With optB86b-vdW, we obtain for the neutral silver vacancy (VAg) in Ba2AgZn4Ge3 [P-4m2, No. 115] (calculated in a cell of 40 atoms) an average DOS within approximately ±0.4 eV of the Fermi level of 0.324 states/eV per atom. With r2SCAN meta-GGA, we obtain for Pt substituting for Cu in Ba2IrCu [R3m] (1 in 7) an average DOS within approximately ±0.4 eV of the Fermi level of 0.633 states/eV per atom.